DFT (r2SCAN) gives an N vacancy near the interface of SiO2 on Si3N4 (model 2) (2.2 Å into the amorphous Si3N4 from interface 2, at a site bonded to 3 Si) (remark: one site in one model; shallow levels aren't counted) a stable charge with the Fermi level at the VBM of amorphous Si3N4 of 3 e and a stable charge with the Fermi level at the CBM of amorphous Si3N4 of -1 e.
HISS predicts that near-interface nitrogen vacancy in a-Al2O3/a-Si3N4 (5.2 Å into the amorphous Si3N4 from interface 2, at a site bonded to 3 Si) (remark: one site in one model; shallow levels aren't counted; the defect moves or rebonds away from this site; its rebonding leaves an atom further out short of a bond) has a stable charge with the Fermi level at the VBM of amorphous Si3N4 of 3 e and a stable charge with the Fermi level at the CBM of amorphous Si3N4 of -3 e.